Computed values

hybrid DFT (HSE06) gives the (010) surface of Ba2PtSi (Amm2, no. 38) (thickness t = 10.1 Å) a DOS near EF (about ±0.2 eV) of 0.596 states/eV per atom.
DFT (PBEsol) gives the (010) surface of MoRuNi (P21/m, no. 11) (thickness t = 10.6 Å) a theoretical band gap of 0.00 eV.
DFT (PBEsol) predicts that RbUAuTe3 (Cmcm, no. 63) has a volume of 32.4 Å³/atom.
DFT (PBEsol) gives Zr5AgIn3 (P63/mcm, no. 193) a DOS near EF (about ±0.4 eV) of 0.902 states/eV per atom.
DFT (PBEsol) gives InAlSe2 (Cc, no. 9) a vt (polycrystal) of 1.752 km s⁻¹ and a Debye temperature derived from elastic moduli of 196.4 K.
DFT (r2SCAN) gives a neutral H interstitial in BaZrGeO5 (C2/c, no. 15) (32-atom supercell, elemental reference states) a ΔEf of 2.04 eV.
hybrid DFT (HSE06) gives the (001) surface of La2PdAs (Cmcm, no. 63) (thickness t = 8.7 Å) a DOS near EF (about ±0.2 eV) of 0.670 states/eV per atom.
BEEF-vdW predicts that a Na atom occupying a Ca lattice site in CaGa4 (I4/mmm, no. 139) (1 of 9 replaced) (remark: doubtful: it includes the strain energy of another functional's geometry) has a substitutional energy of 1.04 eV.
r²SCAN+D3(BJ)-ATM gives Zr substituting for Bi (3-fold site) in Bi2TeO5 (Aem2) (1 in 8) a substitutional energy of -4.90 eV.
r²SCAN+D3(BJ)-ATM predicts that the (100) surface of KAgSe (P4/nmm, no. 129) (thickness t = 4.4 Å) has a theoretical smallest direct gap of 0.861 eV.
DFT (r2SCAN) gives the (10-10) surface of BaCu2In (P63/mmc) (3.9 Å film) an electron work function of 3.31 eV.
SG4 gives a neutral missing As atom in CdIn2SiAs4 (I-42m, no. 121) (32-atom supercell, elemental reference states) (remark: doubtful: it includes the strain energy of another functional's geometry) a ΔEf of 2.42 eV.